We ran SCAN on lithium auride (P4/nmm, #129) (4 + 4 superlattice) and found that its DOS near E$_F$ (about ±0.4 eV) is 0.303 states/eV per atom.

When Al1 Mo2 Nb2 W1 (Cm, #8) is calculated with PBEsol, the DOS near E$_F$ (about ±0.4 eV) is 0.798 states/eV per atom, the Voigt–Reuss–Hill shear modulus is 73.47 GPa, the VRH Young's modulus is 198.2 GPa, the highest phonon frequency at q = 0 for the cell used in the calculation is 337.6 1/cm, the enthalpy of mixing ΔH$_{mix}$ from the Cmmm end members AlNb$_2$Mo$_3$ and AlNb$_2$W$_3$ is 4.920 meV atom⁻¹ and the Poisson's ratio (Hill) is 0.349.